Calculated properties

When PbCdSeTe (R3m) is calculated with rVV10, the ΔHf is -0.2 eV/atom.

We ran DFT-PBEsol on Sr2ZnTeO6 (C2/m) and found that its volume per atom is 13 Å3/atom.

We ran DFT-PBE on Zn3STe2 (C222, orthorhombic) (under biaxial strain of +2.4% in the (001) plane, other dimensions fixed) and found that its computed Eg^dir is 0.889 eV.

We ran DFT-PBEsol on Mg4Zn3O7 (C2/m, monoclinic) (C2/m atomic arrangement with 48% mixed pairs) and found that its computed energy gap is 2.5 eV.

When Hf2AgCd (P4mm, tetragonal) is calculated with DFT-PBE, the electronic density of states near the Fermi level (within about 0.2 eV) is 0.377 states/eV per atom, the mean Fermi speed is 5.269 10⁵ m/s, the GH is 44.67 GPa, the polycrystalline Young's modulus (Hill) is 116.0 GPa, the C11 is 162.4 GPa and the C12 is 43.68 GPa.

When Ge2Si3C3Sn2 (R3m, rhombohedral) is calculated with DFT-PBEsol, the a-axis length is 3.251 Å, the c-axis lattice parameter is 52.67 Å, the calculated density is 5.197 g/cm3 and the mean nearest-neighbor separation is 2.125 Å.

When manganese selenide (R-3m, rhombohedral) (under biaxial strain of +2% in the (11-20) plane, other dimensions fixed) is calculated with SevenNet-0 (machine-learned potential), the maximum zone-centre vibrational frequency of the computational cell is 189.1 cm^-1, the strain energy is 7.833 meV/atom and the ⟨σ∥⟩ (tension positive) is 2.995 GPa.

We ran DFT-r2SCAN on Ga4P2AsSb (Cm, monoclinic) (remark: without LO-TO splitting) and found that its highest Γ-point phonon frequency is 353 cm^-1.

When ScGa2Y3N6 (Cm, monoclinic) is calculated with DFT-HSE06, the computed Eg^dir is 2.853 eV.

We ran mBJ on ScInO3 (R3c, rhombohedral) and found that its computed energy gap is 4.6 eV.

When lutetium niobate (P2/c, monoclinic) (under biaxial strain of +1.5% in the (001) plane, other dimensions fixed) is calculated with DFT-r2SCAN, the computed Eg^dir is 4.083 eV.

We ran DFT-PBE on ordered Sc0.75In0.25N (C2/m, monoclinic) (C2/m atomic arrangement with 46% mixed pairs) and found that its ΔHf is -1.3 eV/atom.

When Pd4Ni3 (R-3m, rhombohedral) ((0001) biaxial strain, ε = +3%) is calculated with MEAM (force field), the volume per atom is 14 Å3/atom.

When Zr2NbCN2 (Cm) (Cm order with 67% unlike pairs) is calculated with DFT-PBEsol, the volume per atom is 13 Å3/atom.

When Ti2SSe2Te (P3m1, trigonal) (under biaxial strain of +3% in the (0001) plane, other dimensions fixed) is calculated with optB88-vdW (remark: doubtful), the electronic density of states near the Fermi level (within about 0.2 eV) is 0.492 states/eV per atom.

We ran PBE+U on Ba2CoGa3O8 (P2_1, monoclinic) and found that its volume per atom is 16 Å3/atom.

When Pb3C2Ge (P3m1, trigonal) is calculated with WC, the electronic density of states near the Fermi level (within about 0.4 eV) is 0.228 states/eV per atom.

We ran PET-OMAD-S (machine-learned potential) on Ba3Al2Si2 (Immm, orthorhombic) ((010) biaxial strain, ε = +3%) and found that its strain energy is 11.57 meV/atom and its ⟨σ∥⟩ (tension positive) is 1.920 GPa.

We ran PET-OMAD-S (machine-learned potential) on niobium nitride (I4_1md, tetragonal) (remark: without LO-TO splitting) and found that its highest Γ-point phonon frequency is 530 cm^-1.

We ran MACE-MPA-0 (machine-learned potential) on CdZn6Se2Te5 (R3m, rhombohedral) and found that its volume per atom is 29 Å3/atom.

We ran DFT-r2SCAN on Na2Zn2O3 (P2_1/c, monoclinic) (under biaxial strain of -3.6% in the (100) plane, other dimensions fixed) and found that its me* is 0.29 m₀.

When NiTiO3 (R3c) (+2% biaxial strain in the (0001) plane, other dimensions held) is calculated with PET-OMat-S (machine-learned potential), the strain energy is 10.59 meV/atom and the ⟨σ∥⟩ (tension positive) is 7.735 GPa.

When Pt3Fe (P4/mmm, tetragonal) ((001) biaxial strain, ε = +1.2%) is calculated with DFT-PBE, the magnetization M is 0.0 μB/atom. As measured, unstrained Pt3Fe (disordered, Fm-3m) has a saturation moment per atom of 1 μB (disordered by plastic deformation, 24.9 at.% Fe).

When HfRhGe (P-62m, hexagonal) is calculated with LAK, the volume per atom is 17 Å3/atom.